Calculated properties

Within DFT (PBEsol), tetragonal LaRh2Si2N (space group No. 139) is found to have a calculated band gap of 0.00 eV.
The (100) facet of tetragonal CaScTiPt2 (space group No. 119) (8.7 Å thick layer) was studied in r2SCAN meta-GGA, where its surface energy γ equals 1.39 J/m².
A germanium atom occupying an aluminum lattice site (9-fold site) in tetragonal LaIrAl6 (space group No. 123) (1 in every 24 substituted) was studied in HSE06 hybrid DFT, where its ΔE_sub equals 0.47 eV.
Within DFT (PBEsol), a cadmium atom occupying an aluminum lattice site (4-fold site) in orthorhombic SrAg2Al2 (space group No. 67) (1 in every 12 substituted) is found to have a ΔE_sub of 0.22 eV.
A neutral O interstitial in La4SbP2Se (space group P2/m) (32-atom cell, from the pure elements) was studied in SevenNet-0 (machine-learned potential), where its formation enthalpy equals -3.15 eV.
Within r2SCAN meta-GGA, neutral antisite rhodium on the copper sublattice in tetragonal LaRh2Cu4 (space group No. 139) (28-atom supercell) is found to have an average outward relaxation of the first-neighbor shell around the defect of 0.022 angstrom and a largest displacement of a host atom of 0.046 angstrom.
monoclinic Ag2CdSiSeTe3 (space group No. 8) was studied in TASK, where its CBM effective mass equals 0.15 m₀.
orthorhombic CaZn2Al2 (space group No. 67) was studied in HSE06 hybrid DFT, where its DOS within ~0.4 eV of EF equals 0.304 states/eV per atom.
A silver atom occupying a platinum lattice site in tetragonal Ti2RhPtCu2Al2 (space group No. 115) (1 in every 4 substituted) was studied in HSE06 hybrid DFT, where its ΔE_sub equals 2.66 eV.
Within r2SCAN meta-GGA, monoclinic TaNb2Mo2W6 (space group No. 8) is found to have a calculated density of 15.37 g cm⁻³, an average nearest-neighbour interatomic distance of 2.745 angstrom, a lattice parameter a of 16.31 angstrom, a length of lattice vector b of 3.188 angstrom, a c lattice constant of 7.163 angstrom and a conventional unit-cell parameter β of 105.4 °.
Within r2SCAN meta-GGA, Fe substituting for Ni (next to 9 Ni and 3 Pt) in Pt3Ni5 (space group C2/m) (1 in 15) is found to have a DOS within ~0.4 eV of EF of 0.895 states/eV per atom, a spin polarisation of the electronic states near the Fermi level of -55.75 %, a net spin magnetisation per cell of 17.25 μB and a maximum local spin moment of 3.288 μB.
A neutral aluminum interstitial in tetragonal Ag5Al (space group No. 123) (24-atom supercell) was studied in AM05, where its DOS within ~0.4 eV of EF equals 0.243 states/eV per atom.
Within DFT-LDA, an aluminum atom occupying a gallium lattice site in tetragonal Sc2ZnGa (space group No. 123) (1 in every 8 substituted) is found to have a DOS within ~0.4 eV of EF of 0.678 states/eV per atom.
In substituting for Zn in Zn2SiO4 (space group I-42d) (1 in 12) was studied in PBEsol+D3(BJ) (remark: doubtful: it includes the strain energy of another functional's geometry), where its ΔE_sub equals 1.48 eV.
Within PET-OMat-S (machine-learned potential), the (001) facet of orthorhombic Pt4In (space group No. 74) (20.8 Å thick layer) is found to have a surface energy γ of 1.41 J/m².
Ca2Au3Zn6 (space group P31m) was studied in v2-sregTM, where its DOS within ~0.4 eV of EF equals 0.408 states/eV per atom.
The (11-20) facet of trigonal Rb2HfF6 (rubidium hexafluorohafnate) (space group No. 164) (12.2 Å thick layer) was studied in PET-MAD-S 1.6 (machine-learned potential), where its surface energy γ equals 0.37 J/m².
Within DFT (PBEsol), monoclinic CoCu5 (space group No. 6) is found to have a cell volume per atom of 11.2 Å³ per atom.
tetragonal HfZrAuAg (space group No. 99) was studied in DFT (PBEsol), where its cell volume per atom equals 19.1 Å³ per atom.
Within MACE-MPA-0+D3(BJ) (machine-learned potential), an antimony atom occupying a lead lattice site in tetragonal lead titanate (1 in every 8 substituted) is found to have a ΔE_sub of 0.69 eV.
Within DFT (PBEsol), neutral antisite nickel on the aluminum sublattice (8-fold site) in orthorhombic PtNi6AgAl8 (space group No. 65) (32-atom supercell, referenced to the pure elements) is found to have a formation enthalpy of 1.10 eV.
A neutral boron-site vacancy in trigonal La3Rh9B2Ge (space group No. 164) (30-atom supercell) was studied in r2SCAN meta-GGA, where its DOS within ~0.4 eV of EF equals 0.702 states/eV per atom.
Within HSE06 hybrid DFT, the (100) facet of tetragonal CaB2C2 (space group No. 140) (8.0 Å thick layer) is found to have an E_vac − E_CBM of 3.11 eV.
trigonal La6AuAg2 (space group No. 164) was studied in PET-OMAD-S (machine-learned potential), where its incompressibility equals 44 GPa.